First-principles data

rev-vdW-DF2 gives F_Si in MoSi2(112) (tetragonal phase, Si termination, depth 0.5 Å) (relaxed F position: off-site) (remark: this method missed its lab check on pure metals; metastable, as a structure with a displaced host atom lies lower) an incorporation energy of F in place of Si (F supplied by gaseous HF minus ½ H2, displaced atom going to crystalline Si) of -0.09 eV and an E_segr from a like site at 4.4 Å depth to this site (negative if exothermic) of -3.44 eV. RPBE on rescaled rev-vdW-DF2 geometries gives B in place of one Si atom in the top plane of the Co/Si-terminated CoSi2(110) surface (remark: the same calculation in rev-vdW-DF2 missed its lab check on pure metals) a substitution energy E_sub with BH3 gas minus 3/2 H2 as the B reservoir and solid Si as the Si reservoir of 0.29 eV and an E_segr from a like site at 3.8 Å depth to this site (negative if exothermic) of -0.23 eV. BEEF-vdW on rescaled rev-vdW-DF2 geometries predicts that a single N-for-Ta substitution 4.0 Å under the terminating Al plane of Al3Ta(110) (relaxed N position: off-site) (remark: the same calculation in rev-vdW-DF2 missed its lab check on pure metals) has a substitution energy E_sub with NH3 gas minus 3/2 H2 as the N reservoir and solid Ta as the Ta reservoir of 2.33 eV. BEEF-vdW on rescaled rev-vdW-DF2 geometries gives S-substituted TaSi2(10-12) (Si-terminated, one Si → S, site depth 4.2 Å) (remark: the same calculation in rev-vdW-DF2 missed its lab check on pure metals) an incorporation energy of S in place of Si (vs. gaseous H2S less H2 for S, crystalline Si for the removed atom) of 0.91 eV. RPBE on r2SCAN geometries predicts that an Si atom occupying an Ta site in amorphous Ta50C25N25 (mean value over the sites sampled) (remark: not checked against measurements; a learned potential made the glass) has a substitution energy relative to bulk Si and bulk Ta of 2.04 eV. RPBE on rescaled rev-vdW-DF2 geometries gives a single F-for-Mo substitution 4.1 Å under the terminating Si plane of Mo3Si(110) (remark: the same calculation in rev-vdW-DF2 missed its lab check on pure metals) an incorporation energy of F in place of Mo (F supplied by gaseous HF minus ½ H2, displaced atom going to crystalline Mo) of 3.73 eV. rev-vdW-DF2 predicts that Co/Si-terminated CoSi(100) with one Co atom 0.9 Å below the surface replaced by Ti (remark: this method missed its lab check on pure metals; the clean slab may be magnetic) has a Ti_Co defect formation energy (μ_Ti from solid Ti, μ_Co from ferromagnetic bulk Co) of 0.04 eV. RPBE on rescaled rev-vdW-DF2 geometries gives one N atom filling a monovacancy 1.2 Å beneath the Rh(110) surface (relaxed N position: off-site) (remark: the same calculation in rev-vdW-DF2 missed its lab check on pure metals; metastable, as a structure with a displaced host atom lies lower) a substitution energy E_sub with NH3 gas minus 3/2 H2 as the N reservoir and solid Rh as the Rh reservoir of 2.02 eV and an E_segr from a like site at 5.2 Å depth to this site (negative if exothermic) of -1.53 eV. r2SCAN+rVV10 on rescaled rev-vdW-DF2 geometries predicts that a single Br-for-Ir substitution 0.6 Å under the terminating Si plane of IrSi(011) (off-site relaxation of Br, indices for a cell with b < a < c) (remark: the same calculation in rev-vdW-DF2 missed its lab check on pure metals; metastable, as the impurity lies lower away from the site) has an incorporation energy of Br in place of Ir (Br supplied by gaseous HBr minus ½ H2, displaced atom going to crystalline Ir) of 0.17 eV. BEEF-vdW on rescaled rev-vdW-DF2 geometries predicts that Ge in place of one Pd atom 2.3 Å below the Pd(111) surface (remark: the same calculation in rev-vdW-DF2 missed its lab check on pure metals) has a Ge-for-Pd substitution energy vs. solid germanium and palladium of -1.68 eV and an E_segr from a like site at 4.5 Å depth to this site (negative if exothermic) of -0.04 eV. BEEF-vdW on rescaled rev-vdW-DF2 geometries gives Si/Ti-terminated TiSi(210) with one Si atom 3.4 Å below the surface replaced by As (axes b < c < a) (remark: the same calculation in rev-vdW-DF2 missed its lab check on pure metals) a substitution energy E_sub with AsH3 gas minus 3/2 H2 as the As reservoir and solid Si as the Si reservoir of -0.31 eV and an E_segr from a like site at 5.0 Å depth to this site (negative if exothermic) of 0.00 eV. RPBE on rescaled rev-vdW-DF2 geometries predicts that Cl_Si in WSi2(112) (tetragonal phase, Si termination, depth 2.5 Å) (remark: the same calculation in rev-vdW-DF2 missed its lab check on pure metals; metastable, as a structure with a displaced host atom lies over 1 eV lower) has an incorporation energy of Cl in place of Si (Cl supplied by gaseous HCl minus ½ H2, displaced atom going to crystalline Si) of 4.51 eV and an E_segr from a like site at 4.4 Å depth to this site (negative if exothermic) of -0.04 eV. r2SCAN+rVV10 on rescaled rev-vdW-DF2 geometries predicts that Rh in place of one Sc atom 4.9 Å below the Al/Sc-terminated Al3Sc(111) surface (remark: the same calculation in rev-vdW-DF2 missed its lab check on pure metals) has a Rh-for-Sc substitution energy vs. solid rhodium and scandium of 1.12 eV. RPBE on rescaled rev-vdW-DF2 geometries predicts that the δ-Ni2Si(100) slab in which one Si atom 3.5 Å below the Ni-terminated surface is replaced by In (lattice constants ordered b < a < c) (remark: the same calculation in rev-vdW-DF2 missed its lab check on pure metals; the clean slab may be magnetic) has a substitution energy E_sub with InH3 gas minus 3/2 H2 as the In reservoir and solid Si as the Si reservoir of 0.25 eV. rev-vdW-DF2 gives Al/Ir-terminated IrAl(110) with one Al atom 2.2 Å below the surface replaced by W (remark: this method missed its lab check on pure metals) a W-for-Al substitution energy vs. solid tungsten and aluminum of 2.31 eV and an E_segr from a like site at 4.4 Å depth to this site (negative if exothermic) of -0.96 eV. BEEF-vdW on rescaled rev-vdW-DF2 geometries predicts that one Sb atom filling a monovacancy 2.2 Å beneath the Ta(110) surface (remark: the same calculation in rev-vdW-DF2 missed its lab check on pure metals) has a substitution energy E_sub with SbH3 gas minus 3/2 H2 as the Sb reservoir and solid Ta as the Ta reservoir of -0.94 eV and an E_segr from a like site at 4.6 Å depth to this site (negative if exothermic) of 0.53 eV. BEEF-vdW on rescaled rev-vdW-DF2 geometries predicts that Sn in place of one Si atom 3.0 Å below the Si-terminated NiSi2(111) surface (remark: the same calculation in rev-vdW-DF2 missed its lab check on pure metals) has an energy to substitute tin for silicon, with solid α-tin and solid silicon as reservoirs of 1.21 eV and an E_segr from a like site at 4.6 Å depth to this site (negative if exothermic) of -0.05 eV. RPBE on r2SCAN geometries predicts that an Mo atom occupying an Ti site in amorphous Ti35Al15N50 (mean value over the sites sampled) (remark: not checked against measurements; a learned potential made the glass) has a substitution energy relative to bulk Mo and bulk Ti of 2.30 eV. rev-vdW-DF2 gives a single I-for-Si substitution 4.9 Å under the mixed Ni–Si termination of NiSi(111) (lattice constants ordered b < a < c) (remark: this method missed its lab check on pure metals) an incorporation energy of I in place of Si (I supplied by gaseous HI minus ½ H2, displaced atom going to crystalline Si) of 3.27 eV. r2SCAN+rVV10 on rescaled rev-vdW-DF2 geometries gives one Ge atom filling a monovacancy 4.4 Å beneath the Mo(110) surface (remark: the same calculation in rev-vdW-DF2 missed its lab check on pure metals) a Ge-for-Mo substitution energy vs. solid germanium and molybdenum of 0.00 eV. BEEF-vdW on rescaled rev-vdW-DF2 geometries gives one Cl atom filling a monovacancy 3.7 Å beneath the Cu(110) surface (remark: the same calculation in rev-vdW-DF2 missed its lab check on pure metals) an incorporation energy of Cl in place of Cu (Cl supplied by gaseous HCl minus ½ H2, displaced atom going to crystalline Cu) of 2.21 eV. r²SCAN predicts that an Cu atom occupying an Ru site in amorphous Ru37Ta37N26 (mean value over the sites sampled) (remark: not checked against measurements; a learned potential made the glass; only 2 sites gave a value) has a substitution energy relative to bulk Cu and bulk Ru of 0.70 eV. rev-vdW-DF2 gives Ge in place of one Ru atom 0.7 Å below the Ru(10-10) surface (Ge relaxes off the site) (remark: this method missed its lab check on pure metals) a Ge-for-Ru substitution energy vs. solid germanium and ruthenium of -1.26 eV and an E_segr from a like site at 4.6 Å depth to this site (negative if exothermic) of -1.59 eV. r2SCAN+rVV10 on rescaled rev-vdW-DF2 geometries predicts that N in place of one Ir atom 3.8 Å below the Ir(100) surface (N relaxes off the site) (remark: the same calculation in rev-vdW-DF2 missed its lab check on pure metals; the real surface reconstructs, unlike this one) has a substitution energy E_sub with NH3 gas minus 3/2 H2 as the N reservoir and solid Ir as the Ir reservoir of 4.94 eV.